Simulation summary

Cr6PdGa4 (P4/mmm)
functional: r²SCAN
volume: 14.6 Å^3/atom

VWSn2 (P2/c)
functional: r²SCAN
net spin moment: 0.00 Bohr magnetons per atom

Ti2Mn2FeSb (P-3m1)
functional: r²SCAN
maximum local magnetic moment: 3.02 μB
magnetization: 0.70 T
magnitude of the spin polarization at the Fermi level: 2 %

Gd2CrNiSi4 (Pmmn)
functional: r²SCAN
shear elastic modulus: 72 GPa
E: 178 GPa

Y4B3 (C2/m)
functional: r²SCAN
volume: 20.3 Å^3/atom

MnBO3 (C2/c)
functional: r2SCAN+U
calculated minimum vertical gap between the valence and conduction bands: 0.66 eV

HfCo2Bi (Fm-3m), compare: mixture
functional: PBEsol against the same mixture relaxed again
PBEsol decomposition energy ΔE_decomp (compound minus competing-phase mixture): 291 meV atom⁻¹

ScNi3 (Pm-3m)
functional: r2SCAN+rVV10
maximum local magnetic moment: 0.30 μB
magnetization: 0.15 T
magnitude of the spin polarization at the Fermi level: 78 %
FM stabilisation energy against the most favourable competing order: 19.4 meV per magnetic atom

Cu2Mg2O3 (I41/amd)
functional: r²SCAN
net spin moment: 0.00 Bohr magnetons per atom

Nb2SeO6 (Cmm2)
functional: r2SCAN+rVV10
net spin moment: 0.00 Bohr magnetons per atom

Ni2MoO6 (P-1)
functional: r2SCAN+U
theoretical density: 4.85 g/cm^3
formation energy ΔEcp relative to the most competing phases: 46 meV atom⁻¹
density of states at the Fermi level: 0.11 per eV per atom

PbNiO3 (R-3)
functional: r2SCAN+U
bulk modulus K: 157 GPa

Pd3S8 (R-3)
functional: PBEsol+DMFT at 600 K with a fixed double counting
percentage of magnetic-ion-derived states at the poorer edge of the DMFT gap Eg, reported as 0 if Eg is zero or set by a wide band: 0.00 %

Cu5NbO4 (P2/c)
functional: r²SCAN
theoretical density: 6.58 g/cm^3
formation energy ΔEcp relative to the most competing phases: 208 meV atom⁻¹
E_coh: 4.76 eV per atom
density of states at the Fermi level: 0.31 per eV per atom

NiAl5O6(OH)6 (Pmc21)
functional: r2SCAN+U
volume: 7.4 Å^3/atom

BaMnSbSe4 (P4/nbm)
functional: r²SCAN
volume: 31.4 Å^3/atom

Ta2O2N (C2221)
functional: r²SCAN
net spin moment: 0.00 Bohr magnetons per atom

LiScTe2 (R-3m)
functional: an optimally tuned hybrid (PBE-based, with a spin-orbit correction)
calculated smallest vertical gap minus fundamental gap at the optimally tuned hybrid level: 0.86 eV

Co2ClF3 (P-1)
functional: r2SCAN+U+rVV10
theoretical density: 4.20 g/cm^3
formation energy ΔEcp relative to the most competing phases: 49 meV atom⁻¹

FeAuSi2 (R-3m)
functional: r²SCAN
theoretical density: 8.72 g/cm^3
formation energy ΔEcp relative to the most competing phases: 276 meV atom⁻¹
E_coh: 4.29 eV per atom
density of states at the Fermi level: 0.31 per eV per atom

CaAg2WS4 (P1)
functional: r²SCAN
volume: 22.6 Å^3/atom

LiVN2 (Pmc21), spin polarization neglected
functional: r²SCAN
calculated minimum vertical gap between the valence and conduction bands: 1.50 eV

Mg2Co6C (Fm-3m)
functional: r²SCAN
net spin moment: 0.79 Bohr magnetons per atom

SrGe2VO6 (C2)
functional: r2SCAN+U
calculated band gap: 1.27 eV